Calculated properties

1. Ag2In2STeSe2 (space group C2): DFT-r2SCAN transverse speed of sound in a polycrystal 1.599 km/s, elastic Debye temperature 175.6 K
2. barite (BaSO4), Vac_S×, 48-atom supercell, referenced to the pure elements: optB88-vdW (remark: doubtful: it includes the strain energy of another functional's geometry) defect formation energy 11.76 eV
3. ZrCuGaGe (space group P4/nmm), Zn_Cu, 1 of 8 replaced: DFT-r2SCAN substitution energy -0.02 eV
4. VCr3 (space group Cmcm), (001) face, slab thickness = 6.0 Å: DFT-PBEsol theoretical band gap 0.00 eV
5. V4O9Br (space group Cm), mid pair: DFT-PBEsol (remark: doubtful: the reference from which the result counts may be unsound) interaction energy of the pair (negative for attraction) 0.489 eV
6. Zr2PdNi3In2 (space group P-4m2), Vac_Ni× (site 3 of 3), 32-atom supercell, referenced to the pure elements: DFT-r2SCAN defect formation energy 0.52 eV
7. NpSeO5, sheet: DFT-HSE06 electron affinity 4.63 eV
8. TaMoS3Se (space group P-3m1), neutral Mo vacancy, 36-atom cell: r2SCAN+rVV10 density of states within about 0.4 eV of the Fermi level 0.359 states/eV per atom
9. Cu2Hg4Al2TeSe7 (space group Pm): PET-OMat-S (machine-learned potential) volume 26.9 Å³/atom
10. CsBr3 (space group R-3m), (11-20) face, slab thickness = 12.8 Å: DFT-PBEsol surface energy 0.08 J/m2
11. Zr2N2Te (space group P63/mmc): PET-OMAD-S (machine-learned potential) lowest optical phonon at the zone centre (negative if imaginary) 68.61 cm⁻¹
12. ZrNb2Mo2, (001) film, about 9 Å thick (on the ordered crystal's own axes): v2-sregTM theoretical band gap 0.00 eV
13. Y2Au2Sn (space group P42/mnm), (101) surface, 10.7 Å film: HSE03 work function 3.59 eV
14. TaTe5 (space group Cmcm), 2D sheet, 1 layer thick: r2SCAN+D3(BJ)-ATM density of states within about 0.2 eV of the Fermi level 0.395 states/eV per atom
15. VCrFe2 (space group F-43m): MN15-L (remark: doubtful) density of states within about 0.4 eV of the Fermi level 1.045 states/eV per atom, spin polarisation near the Fermi level -9.67 %, largest spin moment on one atom 2.792 μB
16. 6H-ZnS, Si_S (site 1 of 3), 1 of 24 replaced: DFT (LDA) (remark: doubtful: it includes the strain energy of another functional's geometry) substitution energy 4.57 eV
17. MgZnSiGeO6 (space group Cm): DFT-PBEsol volume 8.8 Å³/atom
18. LiBaBi (space group P6_3/mmc), (11-20) face, slab thickness = 12.4 Å: sX-LDA electron affinity 3.13 eV
19. K3RbCdP2 (space group R3m): DFT-r2SCAN hole mass (harmonic mean over directions) 2.379 m_e, shear modulus (Hill average) 7.85 GPa, Young's modulus (Hill average) 20.44 GPa, energy of mixing from Rb4CdP2 and K4CdP2 in the R-3m structure 3.305 meV/atom, Poisson's ratio (Hill average) 0.302, longitudinal speed of sound in a polycrystal 3.400 km/s
20. Sc2Zn2Sn (space group P4/mbm), (100) face, slab thickness = 6.8 Å: PET-MAD-S 1.6 (machine-learned potential) surface energy 1.33 J/m2
21. Ba2SrZn, (110)-oriented film, ~8 Å thick, outermost Ba replaced by La: vdW-DF2 density of states within about 0.2 eV of the Fermi level 1.478 states/eV per atom
22. NiZnGa (space group P42/mmc): DFT-r2SCAN density of states within about 0.4 eV of the Fermi level 0.358 states/eV per atom
23. MnCo2Ga3 (space group P4/mmm), (110) face, slab thickness = 5.9 Å: DFT-HSE06 theoretical band gap 0.00 eV
24. Mn2FeGa (space group Fm-3m), (110) face, slab thickness = 4.1 Å: SOGGA work function 4.57 eV
25. WTe2 (space group P-6m2): HISS theoretical smallest direct gap 1.416 eV
26. Ti2Nb5Mo (space group I4/mmm), (100) face, slab thickness = 9.1 Å: DFT-PBEsol surface energy 2.23 J/m2
27. Cd4ZnS4Se (space group Imm2), (010) face, slab thickness = 8.1 Å: vdW-DF-C09 (remark: doubtful: it includes the strain energy of another functional's geometry) surface energy 0.59 J/m2
28. hexagonal BaBr2, (10-10) face, slab thickness = 21.9 Å: vdW-DF-cx electron affinity 2.44 eV
29. TiSi3C4 (space group Amm2), Vac_Si× (site 1 of 2), 64-atom supercell, referenced to the pure elements: DFT-PBEsol defect formation energy 4.26 eV
30. Y3Sc2 (space group R-3m), Y_Sc×, simulation box of 35 atoms: DFT-r2SCAN mean outward shift of the defect site's first shell of neighbours 0.043 Å, largest shift of a host atom 0.056 Å
31. V4CuTe8 (space group F-43m): PET-OMat-S (machine-learned potential) bulk modulus 44 GPa
32. CuAl3 (space group R-3m), (11-20) face, slab thickness = 5.6 Å: DFT-PBEsol (remark: doubtful) density of states within about 0.2 eV of the Fermi level 0.356 states/eV per atom